DFT results

c-Si, selenium–vacancy pair, charge +1, spin 1/2, about Cs symmetry, nucleus: Si with 4 Si at 2.35 to 2.36 Å, 3.83 Å from the atom with the most spin, mean of 2 alike; HSE06 (remark: the isotropic part lacks core polarization); ²⁹Si A-tensor principal component of least magnitude: -22.1 MHz; ²⁹Si principal hyperfine coupling constant (intermediate in magnitude): -23.0 MHz; ²⁹Si principal hyperfine coupling constant of largest magnitude: -37.3 MHz